a free-standing (110) film of 6 cation layers cut from tetragonal (P42/nmc) HfO2 (indexed on a 3.6 × 3.6 × 5.2 Å cell, with 1 × (O replaced by NH) on each face per 26 Å² cell) was studied in r²SCAN on r²SCAN+rVV10 geometries (remark: not checked against measurements), where its energy of the crystal that it was cut from relative to the bulk monoclinic (P21/c) phase equals 147.5 meV per cation. a free-standing ZrO$_2$ slab (parent phase: non-polar orthorhombic Pbcn, orientation: (011), cation layers: 8) (Miller indices referred to a 5.0 × 5.6 × 5.2 Å cell, 2 H$_2$O adsorbed per 38 Å² surface cell on each side) was studied in one-shot HSE06 on r²SCAN+rVV10 orbitals and geometries (remark: not checked against measurements), where its energy of the crystal that it was cut from relative to the bulk monoclinic (P21/c) phase equals 108.6 meV per cation. Within one-shot HSE06 on r²SCAN+rVV10 orbitals and geometries, a freestanding Hf$_{0.5}$Zr$_{0.5}$O$_2$ membrane with (001) faces and 4 cation layers, derived from the monoclinic P21/c polymorph (lateral cell dimensions optimized, areas counted as cut, Hf and Zr on alternating atomic planes, nothing adsorbed) (remark: not checked against measurements) is found to have an energy of the crystal that it was cut from relative to the bulk monoclinic (P21/c) phase of 0.1 meV per cation.